{"formula": "La2AgZn4Al3", "sg": "P-4m2", "xc": "r2SCAN", "average La Bader charge [e]": 1.46, "average Ag Bader charge [e]": -0.66, "average Zn Bader charge [e]": -0.98, "average Al Bader charge [e]": 0.56}